Within PBE+U, CoVO3F2 (Cmcm) is found to have a formation energy of -2.11 eV atom⁻¹.